At the r2SCAN meta-GGA level, a Zn atom (bonded to 4 O; 3.61 Å from the defect) at interstitial H (charge -1; as H on metal; nearest metals Zn at 1.6 Å, Zn at 1.6 Å, In at 2.9 Å, In at 2.9 Å and In at 3.2 Å) in amorphous In-Zn-O with In:Zn = 1:1 (remark: not checked against measurements; a learned potential made the glass; usually not the lowest form at this charge; includes a lasting rearrangement of the glass; without the cell's charged background, about 0.2 eV higher per unit of positive charge; with the core hole its sign may differ) shows a Zn 1s XPS binding energy shift (initial-state approximation) referenced to the mean of all Zn sites in the defect-free film of 0.04 eV and a defect-induced initial-state shift in the Zn 1s binding energy of the same atom of -0.31 eV.

At the r2SCAN meta-GGA level, a Zn atom (bonded to 4 O; 2.45 Å from the defect) at interstitial H (charge -1; as a hydroxyl; nearest metals Ga at 2.3 Å, Zn at 2.4 Å, Ga at 2.6 Å, Ga at 2.7 Å and Zn at 2.8 Å) in amorphous Ga-Zn-O with Ga:Zn = 1:2 (remark: not checked against measurements; a learned potential made the glass; it may ionize in a larger cell; metals trap two of the electrons, and in HSE06 such forms are almost never as stable as charge +1; without the cell's charged background, about 0.2 eV higher per unit of positive charge; with the core hole its sign may differ) shows a Zn 1s XPS binding energy shift (initial-state approximation) referenced to the mean of all Zn sites in the defect-free film of 0.05 eV and a defect-induced initial-state shift in the Zn 1s binding energy of the same atom of -0.24 eV.

According to r2SCAN meta-GGA, a Zn atom (bonded to 4 O; 2.99 Å from the defect) at an O vacancy with one H 4.0 Å away (charge -1; as H on metal; the missing O was bonded to 2 In and 1 Ga; the metals nearest to the vacant site are Zn at 1.7 Å, In at 2.0 Å, In at 2.5 Å, Zn at 3.0 Å and Ga at 3.5 Å) in InGaZnO4 (amorphous, quench rate = 270 K/ps) (remark: not checked against measurements; a learned potential made the glass; it may ionize in a larger cell; metals trap two of the electrons, and in HSE06 such forms are almost never as stable as charge +1; without the cell's charged background, about 0.2 eV higher per unit of positive charge; with the core hole its sign may differ) has a Zn 1s XPS binding energy shift (initial-state approximation) referenced to the mean of all Zn sites in the defect-free film of 0.04 eV and a defect-induced initial-state shift in the Zn 1s binding energy of the same atom of 0.31 eV.

According to r2SCAN meta-GGA, a Zn atom (bonded to 4 O; 3.22 Å from the defect) at an O vacancy (charge 0; the missing O was bonded to 1 Ga and 3 Zn; nearest metals Zn at 1.5 Å, Zn at 1.6 Å, Zn at 1.6 Å, Ga at 2.6 Å and Zn at 3.2 Å) in amorphous Ga-Zn-O with Ga:Zn = 1:5 (remark: not checked against measurements; a learned potential made the glass; with the core hole its sign may differ) has a Zn 1s XPS binding energy shift (initial-state approximation) referenced to the mean of all Zn sites in the defect-free film of 0.49 eV and a defect-induced initial-state shift in the Zn 1s binding energy of the same atom of 0.07 eV.

At the r2SCAN meta-GGA level, a Zn atom (bonded to 4 O; 2.25 Å from the defect) at two interstitial H from a split H2 (charge 0; as one H on metal and a hydroxyl; the metals nearest to either H are Zn at 1.7 Å, Zn at 1.8 Å, Zn at 2.2 Å, In at 2.6 Å and In at 2.8 Å) in amorphous oxide with a metal composition of In:Ga:Zn = 2:1:3 (remark: not checked against measurements; a learned potential made the glass; with the core hole its sign may differ) shows a Zn 1s XPS binding energy shift (initial-state approximation) referenced to the mean of all Zn sites in the defect-free film of 0.01 eV and a defect-induced initial-state shift in the Zn 1s binding energy of the same atom of 0.26 eV.

At the r2SCAN meta-GGA level, a Zn atom (bonded to 4 O; 2.44 Å from the defect) at interstitial H (charge +1; as a hydroxyl; nearest metals Zn at 2.4 Å, Zn at 2.6 Å, Ga at 2.6 Å, In at 2.8 Å and Ga at 2.8 Å) in amorphous oxide with a metal composition of In:Ga:Zn = 1:1:2 (remark: not checked against measurements; a learned potential made the glass; without the cell's charged background, about 0.2 eV higher per unit of positive charge; with the core hole its sign may differ) shows a Zn 1s XPS binding energy shift (initial-state approximation) referenced to the mean of all Zn sites in the defect-free film of 0.54 eV and a defect-induced initial-state shift in the Zn 1s binding energy of the same atom of 0.52 eV.

According to r2SCAN meta-GGA, a Zn atom (bonded to 4 O; to 5 O without the defect; 2.72 Å from the defect) at interstitial H (charge -1; as a hydroxyl; nearest metals In at 2.5 Å, In at 2.6 Å, Zn at 2.6 Å, Zn at 2.7 Å and Zn at 2.7 Å) in amorphous oxide with a metal composition of In:Ga:Zn = 3:1:2 (remark: not checked against measurements; a learned potential made the glass; metals trap two of the electrons, and in HSE06 such forms are almost never as stable as charge +1; includes a lasting rearrangement of the glass; without the cell's charged background, about 0.2 eV higher per unit of positive charge; with the core hole its sign may differ) has a Zn 1s XPS binding energy shift (initial-state approximation) referenced to the mean of all Zn sites in the defect-free film of 0.19 eV and a defect-induced initial-state shift in the Zn 1s binding energy of the same atom of 0.54 eV.

At the r2SCAN meta-GGA level, a Zn atom (with a share of the trapped electrons; neighbours O at 1.97, 1.97 and 2.22 Å; nearest metal Zn at 2.36 Å; 2.2 Å from the defect) at interstitial H (charge -1; as a hydroxyl; nearest metals Zn at 2.2 Å, Zn at 2.5 Å, Zn at 2.6 Å, In at 2.8 Å and In at 2.9 Å) in amorphous In-Zn oxide (In:Zn = 1:2) (remark: not checked against measurements; a learned potential made the glass; it may ionize in a larger cell; metals trap two of the electrons, and in HSE06 such forms are almost never as stable as charge +1; without the cell's charged background, about 0.2 eV higher per unit of positive charge; with the core hole its sign may differ) shows a Zn 1s XPS binding energy shift (initial-state approximation) referenced to the mean of all Zn sites in the defect-free film of 0.46 eV and a defect-induced initial-state shift in the Zn 1s binding energy of the same atom of 0.29 eV.

At the r2SCAN meta-GGA level, a Zn atom (bonded to 4 O; 3.15 Å from the defect) at interstitial H (charge -1; as a hydroxyl; nearest metals Ga at 2.5 Å, Zn at 2.6 Å, Zn at 2.8 Å, Zn at 2.8 Å and Ga at 3.1 Å) in amorphous Ga-Zn oxide (Ga:Zn = 1:1) (remark: not checked against measurements; a learned potential made the glass; metals trap two of the electrons; includes a lasting rearrangement of the glass; without the cell's charged background, about 0.2 eV higher per unit of positive charge; with the core hole its sign may differ) shows a Zn 1s XPS binding energy shift (initial-state approximation) referenced to the mean of all Zn sites in the defect-free film of 0.15 eV and a defect-induced initial-state shift in the Zn 1s binding energy of the same atom of 0.13 eV.

According to r2SCAN meta-GGA, a Zn atom (bonded to 4 O; 3.23 Å from the defect) at interstitial H (charge -1; as a hydroxyl; nearest metals Ga at 2.4 Å, Ga at 2.6 Å, Ga at 2.6 Å, Zn at 2.7 Å and Zn at 2.8 Å) in amorphous oxide with a metal composition of In:Ga:Zn = 1:1:4 (remark: not checked against measurements; a learned potential made the glass; it may ionize in a larger cell; metals trap two of the electrons, and in HSE06 such forms are almost never as stable as charge +1; includes a lasting rearrangement of the glass; without the cell's charged background, about 0.2 eV higher per unit of positive charge; with the core hole its sign may differ) has a Zn 1s XPS binding energy shift (initial-state approximation) referenced to the mean of all Zn sites in the defect-free film of 0.28 eV and a defect-induced initial-state shift in the Zn 1s binding energy of the same atom of 0.15 eV.

At the r2SCAN meta-GGA level, a Zn atom (neighbours O at 2.00, 2.05, 2.06 and 2.09 Å; H at 1.70 Å; nearest metal Ga at 3.07 Å; 1.7 Å from the defect) at interstitial H (charge -1; as H on metal; nearest metals Zn at 1.7 Å, Zn at 1.8 Å, Ga at 3.1 Å, Zn at 3.1 Å and Ga at 3.2 Å) in amorphous In-Ga-Zn oxide (In:Ga:Zn = 3:2:1) (remark: not checked against measurements; a learned potential made the glass; usually not the lowest form at this charge; without the cell's charged background, about 0.2 eV higher per unit of positive charge; with the core hole its sign may differ) shows a Zn 1s XPS binding energy shift (initial-state approximation) referenced to the mean of all Zn sites in the defect-free film of -0.02 eV and a defect-induced initial-state shift in the Zn 1s binding energy of the same atom of -0.10 eV.

At the r2SCAN meta-GGA level, a Zn atom (bonded to 4 O; 3.16 Å from the defect) at interstitial H (charge -1; as H on metal; nearest metals Ga at 1.6 Å, Zn at 2.1 Å, In at 2.8 Å, Zn at 3.0 Å and Zn at 3.2 Å) in amorphous oxide with a metal composition of In:Ga:Zn = 1:2:1 (remark: not checked against measurements; a learned potential made the glass; usually not the lowest form at this charge; without the cell's charged background, about 0.2 eV higher per unit of positive charge; with the core hole its sign may differ) shows a Zn 1s XPS binding energy shift (initial-state approximation) referenced to the mean of all Zn sites in the defect-free film of -0.02 eV and a defect-induced initial-state shift in the Zn 1s binding energy of the same atom of -0.13 eV.

At the r2SCAN meta-GGA level, a Zn atom (bonded to 4 O; 2.39 Å from the defect) at interstitial H (charge +1; as a hydroxyl; nearest metals Zn at 2.3 Å, Zn at 2.4 Å, Ga at 2.4 Å, Ga at 2.5 Å and In at 3.0 Å) in amorphous oxide with a metal composition of In:Ga:Zn = 2:3:1 (remark: not checked against measurements; a learned potential made the glass; without the cell's charged background, about 0.2 eV higher per unit of positive charge; with the core hole its sign may differ) shows a Zn 1s XPS binding energy shift (initial-state approximation) referenced to the mean of all Zn sites in the defect-free film of 0.36 eV and a defect-induced initial-state shift in the Zn 1s binding energy of the same atom of 0.19 eV.

At the r2SCAN meta-GGA level, a Zn atom (bonded to 4 O; 3.00 Å from the defect) at interstitial H (charge -1; as H on metal; nearest metals Zn at 1.6 Å, Zn at 2.2 Å, Zn at 2.7 Å, In at 2.8 Å and Zn at 3.0 Å) in amorphous In-Zn oxide (In:Zn = 2:1) (remark: not checked against measurements; a learned potential made the glass; usually not the lowest form at this charge; includes a lasting rearrangement of the glass; without the cell's charged background, about 0.2 eV higher per unit of positive charge; with the core hole its sign may differ) shows a Zn 1s XPS binding energy shift (initial-state approximation) referenced to the mean of all Zn sites in the defect-free film of -0.11 eV and a defect-induced initial-state shift in the Zn 1s binding energy of the same atom of -0.09 eV.

At the r2SCAN meta-GGA level, a Zn atom (bonded to 4 O; 3.88 Å from the defect) at an O vacancy (charge 0; the missing O was bonded to 2 In and 1 Ga; nearest metals In at 1.6 Å, Ga at 1.7 Å, In at 2.2 Å, In at 3.1 Å and Zn at 3.5 Å) in amorphous oxide with a metal composition of In:Ga:Zn = 3:1:1 (remark: not checked against measurements; a learned potential made the glass; with the core hole its sign may differ) shows a Zn 1s XPS binding energy shift (initial-state approximation) referenced to the mean of all Zn sites in the defect-free film of -0.37 eV and a defect-induced initial-state shift in the Zn 1s binding energy of the same atom of -0.05 eV.

At the r2SCAN meta-GGA level, a Zn atom (bonded to 4 O; 3.71 Å from the defect) at an O vacancy holding one H (charge +1; as H on metal; the missing O was bonded to 4 Zn; nearest metals Zn at 1.9 Å, Zn at 2.0 Å, Zn at 2.0 Å, Zn at 3.0 Å and Zn at 3.5 Å) in amorphous In-Zn oxide (In:Zn = 1:3) (remark: not checked against measurements; a learned potential made the glass; without the cell's charged background, about 0.2 eV higher per unit of positive charge; with the core hole its sign may differ) shows a Zn 1s XPS binding energy shift (initial-state approximation) referenced to the mean of all Zn sites in the defect-free film of -0.34 eV and a defect-induced initial-state shift in the Zn 1s binding energy of the same atom of -0.02 eV.

According to r2SCAN meta-GGA, a Zn atom (bonded to 4 O; 3.18 Å from the defect) at an O vacancy holding one H (charge +1; as H on metal; the missing O was bonded to 2 Ga and 1 Zn; nearest metals Ga at 2.1 Å, Zn at 2.4 Å, Ga at 2.5 Å, Ga at 2.6 Å and Zn at 3.2 Å) in amorphous Ga-Zn-O with Ga:Zn = 2:1 (remark: not checked against measurements; a learned potential made the glass; without the cell's charged background, about 0.2 eV higher per unit of positive charge; with the core hole its sign may differ) has a Zn 1s XPS binding energy shift (initial-state approximation) referenced to the mean of all Zn sites in the defect-free film of -0.50 eV and a defect-induced initial-state shift in the Zn 1s binding energy of the same atom of -0.06 eV.

According to r2SCAN meta-GGA, a Zn atom (bonded to 4 O; 3.78 Å from the defect) at an O vacancy holding one H (charge -1; as H on metal; the missing O was bonded to 1 In and 3 Zn; nearest metals Zn at 1.7 Å, Zn at 1.9 Å, In at 2.1 Å, Zn at 2.6 Å and Zn at 2.9 Å) in amorphous In-Zn-O with In:Zn = 1:5 (remark: not checked against measurements; a learned potential made the glass; it may ionize in a larger cell; metals trap two of the electrons, and in HSE06 such forms are almost never as stable as charge +1; without the cell's charged background, about 0.2 eV higher per unit of positive charge; with the core hole its sign may differ) has a Zn 1s XPS binding energy shift (initial-state approximation) referenced to the mean of all Zn sites in the defect-free film of -0.11 eV and a defect-induced initial-state shift in the Zn 1s binding energy of the same atom of -0.16 eV.

At the r2SCAN meta-GGA level, a Zn atom (bonded to 4 O; 2.87 Å from the defect) at interstitial H (charge +1; as a hydroxyl; nearest metals Ga at 2.4 Å, In at 2.6 Å, Ga at 2.7 Å, Zn at 2.9 Å and Ga at 3.2 Å) in amorphous oxide with a metal composition of In:Ga:Zn = 1:3:2 (remark: not checked against measurements; a learned potential made the glass; without the cell's charged background, about 0.2 eV higher per unit of positive charge; with the core hole its sign may differ) shows a Zn 1s XPS binding energy shift (initial-state approximation) referenced to the mean of all Zn sites in the defect-free film of -0.15 eV and a defect-induced initial-state shift in the Zn 1s binding energy of the same atom of 0.10 eV.

According to r2SCAN meta-GGA, a Zn atom (bonded to 3 O; to 4 O without the defect; 1.46 Å from the defect) at an O vacancy (charge 0; the missing O was bonded to 1 In and 3 Zn; nearest metals Zn at 1.5 Å, In at 1.9 Å, Zn at 2.3 Å, Zn at 2.5 Å and Zn at 3.7 Å) in amorphous oxide with a metal composition of In:Ga:Zn = 2:1:2 (remark: not checked against measurements; a learned potential made the glass; with the core hole its sign may differ) has a Zn 1s XPS binding energy shift (initial-state approximation) referenced to the mean of all Zn sites in the defect-free film of 0.84 eV and a defect-induced initial-state shift in the Zn 1s binding energy of the same atom of 0.87 eV.

At the r2SCAN meta-GGA level, a Zn atom (bonded to 4 O and 1 H; to 4 O without the defect; 1.87 Å from the defect) at an O vacancy holding one H (charge -1; as H on metal; the missing O was bonded to 2 Ga and 1 Zn; nearest metals Ga at 1.7 Å, Zn at 1.9 Å, Ga at 2.5 Å, Zn at 3.2 Å and Ga at 3.3 Å) in amorphous oxide with a metal composition of In:Ga:Zn = 1:3:6 (remark: not checked against measurements; a learned potential made the glass; it may ionize in a larger cell; metals trap two of the electrons, and in HSE06 such forms are almost never as stable as charge +1; without the cell's charged background, about 0.2 eV higher per unit of positive charge; with the core hole its sign may differ) shows a Zn 1s XPS binding energy shift (initial-state approximation) referenced to the mean of all Zn sites in the defect-free film of -0.18 eV and a defect-induced initial-state shift in the Zn 1s binding energy of the same atom of -0.04 eV.